First-principles data

PET-OMat-S (machine-learned potential) predicts that Pt1 Sn2 Te8 Ti1 in Cm (remark: doubtful: it includes the strain energy of another functional's geometry) has an E_form of -0.33 eV/atom.
PET-MAD-S 1.6+D3(BJ) (machine-learned potential) gives SrSiV2O8 in P-3m1 a Hill-averaged shear modulus G_H of 44.23 GPa, a VRH Young's modulus of 114.5 GPa, a Voigt-Reuss-Hill Poisson ratio ν_VRH of 0.294, an isotropic aggregate V_P of 6.473 km s⁻¹, an aggregate shear-wave velocity V_S of 3.493 km s⁻¹ and a θ_D^el of 491.3 K.
PET-OMAD-S (machine-learned potential) predicts that In3Ag2Co2Sb3 in P3m1 (at 2 GPa) has a volume of 20.2 Å^3/atom.
MACE-MPA-0 (machine-learned potential) predicts that Mg1 Sn5 Te6 in C2/m has a Hill-averaged shear modulus G_H of 20.09 GPa, a VRH Young's modulus of 50.84 GPa, a Voigt-Reuss-Hill Poisson ratio ν_VRH of 0.266, an isotropic aggregate V_P of 3.237 km s⁻¹, an aggregate shear-wave velocity V_S of 1.829 km s⁻¹ and a θ_D^el of 191.0 K.
DFT-LDA gives MnIn in P4/mmm a volume of 16.1 Å^3/atom.
r2SCAN meta-GGA predicts that ordered In0.75Ga0.25As0.75P0.25 in P4/mmm has a lattice parameter a of 3.936 Å, a unit-cell parameter c of 11.10 Å, a density of 6.471 g cm⁻³, a mean NN distance of 2.714 Å, a min. As–1NN distance of 2.651 Å and a distance from As to its farthest first-shell neighbor of 2.897 Å.
DFT (PBEsol) predicts that ordered Cd0.375Hg0.25Zn0.375S in P3m1 (-1% uniaxial strain along [0001]) has a m_e* of 0.09 m_0.
PET-OMat-S (machine-learned potential) predicts that Pd1 Pt3 Si4 in Cm has a volume of 15.3 Å^3/atom.
PET-OMAD-S (machine-learned potential) gives RuAsSe in P21 (+3% biaxial strain in the (001) plane) a strain energy per atom of 29.28 meV/atom and a mean in-plane stress σ_∥ (positive = tensile) of 8.529 GPa.
SevenNet-l3i5 (machine-learned potential) gives ordered MgAs0.5Sb1.5 in Cmc21 an incompressibility of 35 GPa.
r2SCAN+D3(BJ) predicts that Ge3 S1 Se3 Te2 in P3m1 has a lattice parameter a of 3.611 Å, a unit-cell parameter c of 19.05 Å, a density of 5.728 g cm⁻³, a mean NN distance of 2.593 Å, a min. Ge–1NN distance of 2.483 Å and a distance from Ge to its farthest first-shell neighbor of 2.558 Å.
PET-MAD-S 1.6 (machine-learned potential) gives ordered Ge1.5SnSi0.5N4 in Pm an incompressibility of 138 GPa.